Computed values

With r2SCAN, we obtain for Y12AlSn3 [P4/mmm] an average DOS within approximately ±0.4 eV of the Fermi level of 1.273 states/eV per atom.
Calculations on Ti2ZrGeO8 [I-42m] with revTPSS (remark: doubtful: it includes the strain energy of another functional's geometry) yield a formation energy of -2.7 eV per atom.
With r2SCAN, we obtain for Au3Cd [#139] (uniaxial strain ∥ [110]: +2%) an average DOS within approximately ±0.2 eV of the Fermi level of 0.276 states/eV per atom, an average v_F of 13.92 10⁵ m/s, a strain energy of 1.239 meV per atom and a uniaxial stress (+ tensile, − compressive) of 0.913 GPa.
Calculations on K2PuCl6 [P-3m1] with PBEsol (remark: doubtful: the gap is so narrow that the bands may be inverted) yield a hole eff. mass (directional harmonic avg.) of 4.526 mₑ.
Calculations on Co3PdNi4 [C2/m] with r2SCAN (remark: doubtful: it includes the strain energy of another functional's geometry) yield a formation energy of 0.0 eV per atom.
Calculations on Pd6Pt [#12] (in the unit cell of Rh6Pt) with r2SCAN+rVV10 yield a theoretical bandgap of 0.0 eV.
Calculations on TiCo4Pt [#216] with LDA (remark: without LO-TO splitting) yield a highest phonon wavenumber at q = 0 (without LO–TO splitting) of 400 cm^-1.
Calculations on Pd3IrGe4 [#12] with PBEsol yield a B_0 of 151 GPa.
With PBEsol, we obtain for Ba4PbSeI2 [#10] (ε_biax = -4.5% in the (001) plane) a theoretical bandgap of 0.0 eV.
With rev-vdW-DF2, we obtain for Bi2SSe2 [#160] a theoretical bandgap of 0.4 eV.
With PET-OMat-S (machine-learned potential), we obtain for LiPtPd2 [#123] (in the unit cell of MgPtPd2) a B_0 of 97 GPa.
Calculations on NaCuCdS2 [#156] (at 6 GPa) with TASK yield a conduction-band effective mass of 0.28 mₑ.
With HSE06, we obtain for Ba2CuP2 [#36] (+4.5% shear, axes [100] and [001]) (remark: doubtful: the run may have ended in a false, metastable or unconverged electronic or spin state) an average DOS within approximately ±0.2 eV of the Fermi level of 0.397 states/eV per atom.
With PET-OMat-S (machine-learned potential), we obtain for B2Al3P5 [#160] (remark: without LO-TO splitting) a highest phonon wavenumber at q = 0 (without LO–TO splitting) of 706 cm^-1.
With r2SCAN-L, we obtain for La2Ir3Pd4 [#69] an average DOS within approximately ±0.2 eV of the Fermi level of 0.860 states/eV per atom.
With optPBE-vdW, we obtain for NbVRu4Zn2 [#123] (uniaxial strain ∥ [110]: -0.5%) an average DOS within approximately ±0.2 eV of the Fermi level of 0.640 states/eV per atom, a strain energy of 0.293 meV per atom and a uniaxial stress (+ tensile, − compressive) of -1.321 GPa.